Calculated properties

Crystal  Space group  Case  Functional  Remark  Result
amorphous Si₂N₂O surface bearing 1.7 NH₂, 3.4 OH and 3.4 NH nm⁻²  -  C atom (in CF2; bonded to 2 F, and to N and Si of the surface) of reacted CF2 (inserted into a surface Si-N bond), areal coverage of 0.85 per square nanometer  PBEsol ΔSCF on r2SCAN+rVV10 geometries  its lab check passed, but had no case like this; one small patch, and a learned potential made the glass; the surface is metastable, as it has a lower form; other products may be lower  core-level C 1s binding energy (from the vacuum level of the adsorbate-free surface, calibrated to one measured line) 293.85 eV
Ce-doped rocksalt ZnO with Ce on 2.08% of cation sites and charge-compensating cation vacancies on 2.08%  -  fully relaxed, single Zn₄₆CeO₄₈ SQS  r2SCAN  not checked against measurements  lattice constant a 4.284 Å
clean β-Si₃N₄(0001) slab  -  surface Si atom (bonded to 3 N, and to F of the adsorbate; 0.4 Å below the adsorbate-free surface's top heavy atom) beside intact adsorbed CF4, areal coverage of 0.67 per square nanometer  HSE06 ΔSCF on r2SCAN+rVV10 geometries  its lab check passed, but had no case like this; the surface is metastable, as it has a lower form; at best metastable, as a reacted form is lower  core-level Si 2p3/2 binding energy (from the vacuum level of the adsorbate-free surface, calibrated to one measured line) 107.69 eV; core-level Si 2p3/2 binding-energy shift (relative to the substrate's own line) 0.88 eV
SiH3SiH2SiH2 adsorbed on Si-terminated IrSi(011) (axes b < a < c) precovered with 4.4 PF3 per nm²  -  1.57 nm² cell  r2SCAN+rVV10//rev-vdW-DF2  the same calculation in rev-vdW-DF2 missed its lab check on clean surfaces  formation energy (against SiH4(g) and H2(g)) -1.03 eV
beta-gallium oxide  -  pair made of a C-for-O substitution and a Be-for-Ga substitution (C_O–Be_Ga), charge 0, spin 1/2, on the Ga site with 4 O at a mean 1.84 Å and the O site with 3 Ga at a mean 1.87 Å, about C1 symmetry, nucleus: Ga with 3 O at 1.83 to 1.89 Å and 1 C at 1.96 Å, 1.96 Å from the atom with the most spin  DD-PBE0 on HSE06 geometries  this charge is never the stable one; the isotropic part lacks core polarization  isotropic ⁶⁹Ga hyperfine coupling a -44.6 MHz; axial ⁶⁹Ga hyperfine coupling b (A∥ = a + 2b) 10.9 MHz
orthorhombic hafnium oxide (HfO₂)  Pca2₁  pair made of a native O interstitial and a Zr-for-Hf substitution (Oᵢ–Zr_Hf), charge -1, spin 1/2, about C1 symmetry, nucleus: O with 3 Hf at 2.03 to 2.18 Å, 2.37 Å from the atom with the most spin  HSE06  this charge is never the stable one; the electron may be partly the host's own  isotropic ¹⁷O hyperfine coupling a -4.03 MHz; axial ¹⁷O hyperfine coupling b (A∥ = a + 2b) -3.15 MHz; quadrupole coupling eQVzz/h of ¹⁷O 1.17 MHz; field-gradient asymmetry η 0.61; net spin on the atom (in its Voronoi cell) 0.016 electrons; net s spin on the atom (in its PAW sphere) 0.001 electrons
low quartz (silica)  -  pair made of a Sn-for-Si substitution and a Ge-for-Si substitution (Sn_Si–Ge_Si), spin-polarized, total moment 1 μB at charge state -1 and 0 μB at charge state -2  DD-r2SCAN  the same atoms are lower as another defect; such barriers missed their lab check, and real ones can be far lower  classical capture barrier from the configuration-coordinate curves (electron capture at charge -1) 0.07 eV; Marcus capture barrier (electron capture at charge -1) 0.06 eV
amorphous In-Ga-Zn-O (In:Ga:Zn = 1:1:4)  -  O atom (bonded to 1 In and 2 Ga; 2.96 Å from the defect) at an O vacancy holding one H (charge -1; as H on metal; the missing O was bonded to 1 Ga and 2 Zn; nearest metals Zn at 1.4 Å, Ga at 1.8 Å, Zn at 2.0 Å, Zn at 3.4 Å and In at 3.6 Å)  LAK on r2SCAN geometries  such values missed their lab check; a learned potential made the glass; it may ionize in a larger cell; metals trap two of the electrons, and in HSE06 such forms are almost never as stable as charge +1  quadrupole coupling C_Q of ¹⁷O 4.80 MHz
SiH₂Cl₂(ads) → SiH₂Cl(ads) + Cl(ads) on NbSi₂(101̄2) (Si termination, Nb precoverage 16.9 nm⁻²)  -  1.53 nm² of surface per periodic cell  harmonic transition-state theory on RPBE//rev-vdW-DF2  the surface itself rearranges; an adsorbed state may be short-lived; it may split as it lands; the layer has a lower arrangement that the search missed; the layer is metastable; further bonds break past the saddle  log10 of the forward rate constant in s⁻¹ (200 °C) 12.6; log10 of the forward rate constant in s⁻¹ (300 °C) 12.6; log10 of the forward rate constant in s⁻¹ (400 °C) 12.6
amorphous In-Ga oxide (In:Ga = 2:1)  -  In atom (bonded to 6 O; 2.60 Å from the defect) at interstitial H (charge +1; as a hydroxyl; nearest metals In at 2.5 Å, In at 2.5 Å, In at 2.6 Å, In at 2.9 Å and Ga at 3.0 Å)  LAK on r2SCAN geometries  such values missed their lab check, which had only other elements; a learned potential made the glass  quadrupole coupling C_Q of ¹¹⁵In 279 MHz
Si dangling bond back-bonded to two Si and one O near the HfO₂/Si(001) interface  -  0.4 Å into the Si from interface 1, the upper (001) face of Si against HfO2, total charge +1, reaction: Si-H → bare Si + H in a nearby bond  HISS  one path at one site in one model; the same calculation in HSE06 missed its lab check  reverse barrier 1.04 eV
amorphous In-Ga-Zn-O (In:Ga:Zn = 2:3:1)  -  O atom (bonded to 3 Ga; 3.06 Å from the defect) at an O vacancy (charge 0; the missing O was bonded to 2 In and 2 Ga; nearest metals Ga at 1.6 Å, In at 2.0 Å, In at 2.2 Å, Ga at 2.2 Å and Zn at 3.5 Å)  LAK on r2SCAN geometries  such values missed their lab check; a learned potential made the glass  quadrupole coupling C_Q of ¹⁷O 5.83 MHz
hexagonal molybdenum monocarbide (MoC)  P6̄m2  Li-for-Mo substitution (Li_Mo), chemical potentials bounded by the elemental phases or spontaneous vacancy formation, competing compounds not considered  RPBE on r2SCAN geometries  not checked against measurements  solution energy (Mo-rich, Li from bulk Li) 3.56 eV; solution energy (C-rich, Li from bulk Li) 3.19 eV
O₂(a) → 2 O(a) over Ru(0001) predosed with Cl to 5.9 atoms/nm²  -  1.02 nm² of surface per periodic cell  optB88-vdW//rev-vdW-DF2  not checked against measurements  reaction energy (each species adsorbed separately) -3.34 eV
bare GaN(10-10)  -  band of the antisymmetric C-H stretch of CH3 bonded to N (the 2nd highest in wavenumber of 3 such; 12 modes per cell) at the reacting site after the step Hf(NMe2)4 → Hf(NMe2)3* + NMe2*, 1.0 nm² cell  r2SCAN+rVV10  the product may have lower forms  mean length of the stretching bonds 1.098 Å; Cartesian force constant between the bond's two atoms (along the bond) 28.4 eV/Å²
free-standing brookite TiO₂(111) slab with 4 cation layers  -  Miller indices referred to a 9.2 × 5.4 × 5.1 Å cell, 4 HF adsorbed per 74 Å² surface cell on each side  r2SCAN+rVV10  not checked against measurements  spacing between cation layers 1 and 2 (counted from the surface, mean of both faces) 3.459 Å; spacing between cation layers 2 and 3 (counted from the surface, mean of both faces) 3.459 Å
cubic yttrium oxide  -  Co-for-Y substitution (Co_Y), charge -2, spin 1, on the Y site with 6 O at a mean 2.28 Å, about C1 symmetry, nucleus: O with 1 Co at 2.09 Å and 3 Y at 2.22 to 2.29 Å, 2.09 Å from the atom with the most spin  DD-PBE0 on HSE06 geometries  -  isotropic ¹⁷O hyperfine coupling a -6.89 MHz; axial ¹⁷O hyperfine coupling b (A∥ = a + 2b) -1.54 MHz; quadrupole coupling eQVzz/h of ¹⁷O -2.03 MHz; net spin on the atom (in its Voronoi cell) 0.013 electrons
HfB2  P6/mmm  N trapped at a vacancy of B, N next to 2 B  RPBE on rescaled r2SCAN geometries  not checked against measurements  binding energy of interstitial N to the vacancy (positive if they attract, without zero-point energy) 2.71 eV; binding energy of interstitial N to the vacancy (positive if they attract, with zero-point energy from r2SCAN) 2.76 eV
alpha-Al2O3  R-3c  Y on Al's site next to Zn on Al's site, charge 0, spin 1/2, about C1 symmetry, nucleus: O with 3 Al at 1.87 to 1.98 Å, with the most spin  r2SCAN on HSE06 geometries  in a test radical the isotropic part was over 25% off the all-electron value  isotropic ¹⁷O hyperfine coupling a -81.4 MHz; axial ¹⁷O hyperfine coupling b (A∥ = a + 2b) -94.2 MHz
sphalerite-type Zn₀.₆₇Mg₀.₃₃O with Al occupying 12.5% of the cation sublattice and compensating vacancies occupying 6.25% of it  -  fully relaxed, single Zn₂₃Mg₁₆Al₆O₄₈ SQS  PBEsol  not checked against measurements  energy relative to the wurtzite phase 42.1 meV per formula unit
amorphous indium-gallium oxide (1:2 In:Ga)  -  O atom (bonded to 3 Ga at 1.85 to 1.93 Å), quenched, defect-free, sample ID 5  LAK on r2SCAN geometries  such values missed their lab check; a learned potential made the glass  quadrupole coupling C_Q of ¹⁷O 3.93 MHz
(001)-oriented SnF₄ surface  -  reaction Sn* + F* + H2O(g) → Sn(OH)* + HF(g) at a top Sn atom (originally bonded to 6 F), simulation cell with a 1.65 nm² cross-section parallel to the surface  HSE06-D3(BJ)//r2SCAN+rVV10  not checked against measurements  reaction energy of the ligand's uptake -0.09 eV
orthorhombic Pca2_1 ZrO₂:Sr (3.12% of cation sites) with compensating vacancies on 1.56% and additional uncompensated vacancies on 3.12% of the O sites  -  cell and ions relaxed to zero stress, single Zr₃₁SrO₆₁ SQS cell, single-domain state, 1 along the long axis, 3 along P measured from the fluorite phase  PBEsol  not checked against measurements  piezoelectric constant d33 -4.2 pm/V; piezoelectric constant d31 -0.1 pm/V; piezoelectric constant d32 -3.3 pm/V; piezoelectric constant d15 -1.8 pm/V; piezoelectric constant d24 9.5 pm/V; piezoelectric constant d33,f of a clamped film (along c) -5.37 pm/V
ordered Hf₀.₅Zr₀.₅O₂  Pc  pair made of an interstitial H atom and a W-for-Hf substitution (Hᵢ–W_Hf), polar orthorhombic phase, Hf and Zr in alternate (001) planes, charge -2, spin 1/2, about C1 symmetry, nucleus: Zr with 7 O at 2.05 to 2.22 Å, 3.44 Å from the atom with the most spin  HSE06  -  net spin on the atom (in its Voronoi cell) 0.004 electrons; net s spin on the atom (in its PAW sphere) 0.002 electrons; net d spin on the atom (in its PAW sphere) 0.002 electrons
amorphous In-Ga-Zn-O (In:Ga:Zn = 3:1:2)  -  O atom (neighbours Zn at 2.04 Å (which has 5 O), In at 2.06 Å (6 O), In at 2.13 Å (6 O), Ga at 2.25 Å (5 O)), quenched, defect-free, sample ID 7, 1 eV broadening applied, energy calibrant: measured ZnO peak  r2SCAN with a full core hole  not checked against measurements; a learned potential made the glass  peak cross-section of the O K-edge absorption (1st of 4 peaks) 0.74 Mb; peak cross-section of the O K-edge absorption (2nd of 4 peaks) 0.81 Mb; peak cross-section of the O K-edge absorption (3rd of 4 peaks) 0.92 Mb; peak cross-section of the O K-edge absorption (4th of 4 peaks) 0.66 Mb
reaction Ir(EtCp)(chd)* → Ir(cyclo[C(CH2CH2)CHCHCHCH])(chd)* + H* on Ir(100)  -  chd: 1,3-cyclohexadiene  RPBE//rev-vdW-DF2  this method puts whole depositions too far uphill; an adsorbed state has a lower form, perhaps behind a barrier; an adsorbate's ring lies on the surface, and has nearly left its metal  reaction energy (each species adsorbed separately) -2.42 eV
bilayer of WSiGeN4 (N-Si-N-W-N-Ge-N from the bottom) in AbBcBbA CaAbAaC stacking  -  anion positions in capital letters, lowest atomic plane first  rev-vdW-DF2 with spin-orbit coupling  not checked against measurements  valence band maximum relative to the vacuum above (at 0.03 of the way from Γ to K) -5.730 eV; share of the valence band maximum on layer 1 from the bottom 2 %; share of the valence band maximum on layer 2 from the bottom 98 %; conduction band minimum relative to the vacuum above (at K) -4.738 eV; share of the conduction band minimum on layer 1 from the bottom 100 %; share of the conduction band minimum on layer 2 from the bottom 0.00 %
amorphous In₂O₃  -  O atom (bonded to 4 In; 2.94 Å from the defect) at interstitial H (charge -1; as a hydroxyl; nearest metals In at 2.6 Å, In at 2.7 Å, In at 2.9 Å, In at 3.2 Å and In at 3.2 Å)  r2SCAN  not checked against measurements; a learned potential made the glass; metals trap two of the electrons, and in HSE06 such forms are almost never as stable as charge +1; includes a lasting rearrangement of the glass; without the cell's charged background, about 0.2 eV higher per unit of positive charge; with the core hole its sign may differ  initial-state O 1s binding-energy shift (relative to its element's mean in the defect-free film) -0.42 eV; initial-state O 1s binding-energy shift (relative to the same atom without the defect) 0.09 eV
amorphous In-Ga-Zn-O (In:Ga:Zn = 3:2:1)  -  O atom (neighbours Ga at 1.85 Å (which has 4 O), In at 2.21 Å (5 O), In at 2.28 Å (6 O), In at 2.32 Å (6 O)), quenched, defect-free, sample ID 2, 1 eV broadening applied, energy calibrant: measured ZnO peak  r2SCAN with half a core hole  not checked against measurements; a learned potential made the glass  peak cross-section of the O K-edge absorption (1st of 2 peaks) 0.97 Mb; peak cross-section of the O K-edge absorption (2nd of 2 peaks) 1.34 Mb
hydrogen adatom on Si-terminated MoSi₂(112) (tetragonal) bearing 2.4 preadsorbed (CH₃)₃CN groups per square nanometre  -  1.65 nm² of surface per periodic cell  r2SCAN+rVV10//rev-vdW-DF2  the same calculation in rev-vdW-DF2 missed its lab check on clean surfaces; the clean surface's cell may differ in width  change in adsorption energy from the clean surface (positive if weaker) -0.10 eV
amorphous indium-gallium oxide (1:5 In:Ga)  -  H atom (neighbours Ga at 1.62 Å (which has 3 O), Ga at 1.86 Å (3 O); nearest O at 2.53 and 2.63 Å) at an O vacancy holding two H (charge +2; as one H on metal and a hydroxyl; the missing O was bonded to 1 In and 2 Ga; nearest metals Ga at 1.8 Å, Ga at 1.9 Å, In at 2.5 Å, Ga at 3.2 Å and Ga at 3.6 Å)  HSE06 on r2SCAN geometries  such values missed their lab check, which had only other elements; a learned potential made the glass  quadrupole coupling C_Q of ²H 0.078 MHz; field-gradient asymmetry η 0.26
luzonite Ga₀.₇₅Al₀.₂₅As  P4̄3m  Pb-for-Ga substitution (Pb_Ga), ordered alloy  DD-RSH-CAM  this method missed its lab check  highest stable charge 1 e; lowest stable charge -1 e